{"formula": "NaLiGeSe3", "sg": "No. 63", "xc": "r²SCAN+rVV10", "cell volume per atom [Å3/atom]": 23.3}